the Bethe-Salpeter equation (on r²SCAN's bands) predicts that hexagonal SrIn12O19 [P6_3/mmc, no. 194] has a BSE binding energy of the lowest singlet exciton of 0.171 eV and an energy difference ΔE between the first non-dark singlet state and the lowest singlet state of 99 meV.
the Bethe-Salpeter equation (on r²SCAN's bands) predicts that tetragonal GaVO4 [I-4, no. 82] has a BSE binding energy of the lowest singlet exciton of 2.468 eV, an energy of the lowest singlet exciton relative to the lowest triplet of 267.8 meV and an energy difference ΔE between the first non-dark singlet state and the lowest singlet state of 0.000 meV.
the Bethe-Salpeter equation (on r²SCAN's bands) predicts that orthorhombic TiGeO4 [Cmmm, no. 65] has a BSE binding energy of the lowest singlet exciton of 0.282 eV, an energy of the lowest singlet exciton relative to the lowest triplet of 10.8 meV and an energy difference ΔE between the first non-dark singlet state and the lowest singlet state of 219 meV.
the Bethe-Salpeter equation (on r²SCAN's bands) predicts that CaZnF4 [I41/a] has a BSE binding energy of the lowest singlet exciton of 2.164 eV, an energy of the lowest singlet exciton relative to the lowest triplet of 481.6 meV, a lowest bright exciton oscillator strength for optimally polarised light of 2.1 per nm³, a total oscillator strength f_tot of the first bright exciton of 0.71 per nm³, an energy difference ΔE between the first non-dark singlet state and the lowest singlet state of 112 meV and an energy of the first bright exciton relative to the lowest singlet exciton of 112 meV.
the Bethe-Salpeter equation (on r²SCAN's bands) predicts that tetragonal CaBi2Ta2O9 [I4/mmm, no. 139] has a BSE binding energy of the lowest singlet exciton of 0.244 eV, an energy of the lowest singlet exciton relative to the lowest triplet of 2.6 meV and an energy difference ΔE between the first non-dark singlet state and the lowest singlet state of 236 meV.
the Bethe-Salpeter equation (on r²SCAN's bands) gives CaZn2F6 [P-31m] a BSE binding energy of the lowest singlet exciton of 2.000 eV, an energy of the lowest singlet exciton relative to the lowest triplet of 349.9 meV, a lowest bright exciton oscillator strength for optimally polarised light of 0.2 per nm³, a total oscillator strength f_tot of the first bright exciton of 0.13 per nm³, an energy difference ΔE between the first non-dark singlet state and the lowest singlet state of 264 meV and an energy of the first bright exciton relative to the lowest singlet exciton of 264 meV.
the Bethe-Salpeter equation (on r²SCAN's bands) predicts that orthorhombic ZnBeO2 [Pna2_1, no. 33] (gap: HSE06) has a BSE binding energy of the lowest singlet exciton of 0.389 eV, an energy of the first bright exciton relative to the lowest singlet exciton of 0.000 meV, an energy difference ΔE between the first non-dark singlet state and the lowest singlet state of 0.000 meV, a total oscillator strength f_tot of the first bright exciton of 0.49 per nm³ and a lowest bright exciton oscillator strength for optimally polarised light of 1.5 per nm³.
the Bethe-Salpeter equation (on r²SCAN's bands) predicts that rhombohedral Na3NdBr6 [R3, no. 146] has a BSE binding energy of the lowest singlet exciton of 1.651 eV, an energy of the lowest singlet exciton relative to the lowest triplet of 181.1 meV, a lowest bright exciton oscillator strength for optimally polarised light of 1.1 per nm³, a total oscillator strength f_tot of the first bright exciton of 0.71 per nm³, an energy difference ΔE between the first non-dark singlet state and the lowest singlet state of 0.000 meV and an energy of the first bright exciton relative to the lowest singlet exciton of 200 meV.
the Bethe-Salpeter equation (on r²SCAN's bands) gives Rb2NaTmCl6 [Fm-3m] a BSE binding energy of the lowest singlet exciton of 1.877 eV, an energy of the lowest singlet exciton relative to the lowest triplet of 221.9 meV, a lowest bright exciton oscillator strength for optimally polarised light of 4.0 per nm³, a total oscillator strength f_tot of the first bright exciton of 4.00 per nm³, an energy difference ΔE between the first non-dark singlet state and the lowest singlet state of 436 meV and an energy of the first bright exciton relative to the lowest singlet exciton of 436 meV.
the Bethe-Salpeter equation (on r²SCAN's bands) gives olivine-type Ca2SiSe4 a BSE binding energy of the lowest singlet exciton of 0.477 eV, an energy of the lowest singlet exciton relative to the lowest triplet of 126.5 meV, a lowest bright exciton oscillator strength for optimally polarised light of 0.4 per nm³, a total oscillator strength f_tot of the first bright exciton of 0.15 per nm³, an energy difference ΔE between the first non-dark singlet state and the lowest singlet state of 0.000 meV and an energy of the first bright exciton relative to the lowest singlet exciton of 415 meV.
the Bethe-Salpeter equation (on r²SCAN's bands) predicts that B1 SrO has a BSE binding energy of the lowest singlet exciton of 0.516 eV, an energy of the lowest singlet exciton relative to the lowest triplet of 45.8 meV, a lowest bright exciton oscillator strength for optimally polarised light of 4.3 per nm³, a total oscillator strength f_tot of the first bright exciton of 4.33 per nm³, an energy difference ΔE between the first non-dark singlet state and the lowest singlet state of 8 meV and an energy of the first bright exciton relative to the lowest singlet exciton of 8 meV.
the Bethe-Salpeter equation (on r²SCAN's bands) gives ThSiO4 [P21/c] a BSE binding energy of the lowest singlet exciton of 1.040 eV, an energy of the lowest singlet exciton relative to the lowest triplet of 31.7 meV, a lowest bright exciton oscillator strength for optimally polarised light of 0.707 per nm³, a total oscillator strength f_tot of the first bright exciton of 0.24 per nm³, an energy difference ΔE between the first non-dark singlet state and the lowest singlet state of 0.000 meV and an energy of the first bright exciton relative to the lowest singlet exciton of 0.000 meV.
the Bethe-Salpeter equation (on r²SCAN's bands) gives monoclinic CaBr2·2H2O [C2/m, no. 12] a BSE binding energy of the lowest singlet exciton of 0.988 eV, an energy of the lowest singlet exciton relative to the lowest triplet of 208.6 meV, a lowest bright exciton oscillator strength for optimally polarised light of 3.89 per nm³, a total oscillator strength f_tot of the first bright exciton of 1.30 per nm³, an energy difference ΔE between the first non-dark singlet state and the lowest singlet state of 0.000 meV and an energy of the first bright exciton relative to the lowest singlet exciton of 0.000 meV.
the Bethe-Salpeter equation (on r²SCAN's bands) predicts that DyBrF2 [R-3m] has a BSE binding energy of the lowest singlet exciton of 0.860 eV, an energy of the lowest singlet exciton relative to the lowest triplet of 226.0 meV, a lowest bright exciton oscillator strength for optimally polarised light of 11.94 per nm³, a total oscillator strength f_tot of the first bright exciton of 7.96 per nm³, an energy difference ΔE between the first non-dark singlet state and the lowest singlet state of 0.000 meV and an energy of the first bright exciton relative to the lowest singlet exciton of 0.000 meV.
the Bethe-Salpeter equation (on r²SCAN's bands) gives monoclinic LuCuW2O8 [P2/c, no. 13] a BSE binding energy of the lowest singlet exciton of 0.424 eV, an energy of the lowest singlet exciton relative to the lowest triplet of 112.8 meV, a lowest bright exciton oscillator strength for optimally polarised light of 1.94 per nm³, a total oscillator strength f_tot of the first bright exciton of 0.65 per nm³, an energy difference ΔE between the first non-dark singlet state and the lowest singlet state of 54 meV and an energy of the first bright exciton relative to the lowest singlet exciton of 54 meV.
the Bethe-Salpeter equation (on r²SCAN's bands) gives BaTb2O4 [Pnma] a BSE binding energy of the lowest singlet exciton of 0.420 eV, an energy of the lowest singlet exciton relative to the lowest triplet of 22.2 meV and an energy difference ΔE between the first non-dark singlet state and the lowest singlet state of 260 meV.